crystal, space group, theory, bulk modulus B [GPa]
Ac2FeAlO6, P4/mbm, r2SCAN+U, 188
Cu3ScTi3O9, P3, DFT-r2SCAN, 113
Mn4O3(SO4), P1, r2SCAN+U, 35
SiS, Cmcm, r2SCAN+rVV10, 32
Zn2CrO4, Fd-3m, r2SCAN+U, 191
LaRh2Al5, Immm, DFT-r2SCAN, 98
Mn2N3, P-3m1, DFT-r2SCAN, 60
TiAl3-type Pd3Tl, I4/mmm, DFT-r2SCAN, 150
In2S, P6_3/mmc, r2SCAN+rVV10, 31
BaFe2S4, P4/nbm, DFT-r2SCAN, 35
Ti2VAl, Fm-3m, DFT-r2SCAN, 120
Cu4ZrTi2O8, P2/m, DFT-r2SCAN, 122
KHgSn, C2/m, r2SCAN+rVV10, 29
LiCu4AlO8, F-43m, r2SCAN+U, 166
Ni7Fe22O40, P-1, r2SCAN+U, 176
NiTh3N2, Cmcm, DFT-r2SCAN, 139